First-principles data

r²SCAN+rVV10 predicts that InMe3 adsorbed on AlN(10-10), with one F on each top Al and one H on each top N (coverage 1.08 per nm², intact) has a d_min(In_ads-F_surf) of 2.49 Å and a largest Δd(In-C) on adsorption of 0.014 Å.